DFT results

r2SCAN meta-GGA gives the cesium magnesium tribromide (211) surface [Pm3̄m] a specific surface energy of 0.17 J/m².